Calculated properties

r²SCAN+rVV10 shifted to the HSE06 gap gives AgVP2S6 (space group P2/c) a refractive index at 589 nm normal to the bc plane of 2.38, a real part of the refractive index for E ∥ b at 589 nm of 2.84 and a refractive index n in the crystallographic c direction at λ = 589 nm of 2.81. r²SCAN+rVV10 shifted to the HSE06 gap predicts that Br6La3N (space group Pbca, orthorhombic) has a refractive index n_a at 589 nm of 2.16, a real part of the refractive index for E ∥ b at 589 nm of 2.16 and a refractive index n in the crystallographic c direction at λ = 589 nm of 2.14.